We ran DFT (r2SCAN) on AgCr2BiF8 (I422) (remark: without LO-TO splitting) and found that its highest-frequency Γ mode without LO–TO splitting is 486 1/cm. When ZrIrSb (F-43m) is calculated with DFT (r2SCAN) (remark: without LO-TO splitting), the highest-frequency Γ mode without LO–TO splitting is 203 1/cm. When TiTaMnNi (F-43m) (lattice fixed to that of TiTaMnIr) is calculated with hybrid DFT (HSE06) (remark: without LO-TO splitting), the highest-frequency Γ mode without LO–TO splitting is 258 1/cm. We ran DFT (PBEsol) on Sc2LaCu (P4mm) (remark: without LO-TO splitting) and found that its highest-frequency Γ mode without LO–TO splitting is 198 1/cm. When Na2SrPbCl6 (R3) (applied [11-20]–[1-100] shear of +1.12%) is calculated with DFT (PBEsol) (remark: without LO-TO splitting), the highest-frequency Γ mode without LO–TO splitting is 221 1/cm. We ran DFT (PBEsol) on Y2Cu2Zn (Immm) (remark: without LO-TO splitting) and found that its highest-frequency Γ mode without LO–TO splitting is 191 1/cm. When Sc3GaC (P63/mmc) is calculated with DFT (PBEsol) (remark: without LO-TO splitting), the highest-frequency Γ mode without LO–TO splitting is 689 1/cm. When WRuCoPt (Pmmm) (lattice fixed to that of WRuCoNi) is calculated with DFT (PBEsol) (remark: without LO-TO splitting), the highest-frequency Γ mode without LO–TO splitting is 276 1/cm. When SrZrP2O8 (P-3m1) is calculated with DFT (r2SCAN) (remark: without LO-TO splitting), the highest-frequency Γ mode without LO–TO splitting is 1214 1/cm. When Li3N (Pm-3m) (-1.5% uniaxial strain along [001]) is calculated with DFT (PBEsol) (remark: without LO-TO splitting), the highest-frequency Γ mode without LO–TO splitting is 737 1/cm. We ran PET-OMAD-S (machine-learned potential) on Sr3Al (P4/mmm) (remark: without LO-TO splitting) and found that its highest-frequency Γ mode without LO–TO splitting is 179 1/cm. When Ag2Ni2AsP (P4mm) is calculated with DFT (PBEsol) (remark: without LO-TO splitting), the highest-frequency Γ mode without LO–TO splitting is 311 1/cm. We ran hybrid DFT (HSE06) on TaRu5Si4 (P4/mmm) (pressurized to 2 GPa) (remark: without LO-TO splitting) and found that its highest-frequency Γ mode without LO–TO splitting is 473 1/cm. When NiCuZnAl (P4mm) is calculated with DFT (PBEsol) (remark: without LO-TO splitting), the highest-frequency Γ mode without LO–TO splitting is 320 1/cm. When ZnP2 (P63/mmc) is calculated with DFT-LDA (remark: without LO-TO splitting), the highest-frequency Γ mode without LO–TO splitting is 401 1/cm. We ran MACE-MPA-0 (machine-learned potential) on antiperovskite Co3MgC (remark: without LO-TO splitting) and found that its highest-frequency Γ mode without LO–TO splitting is 472 1/cm.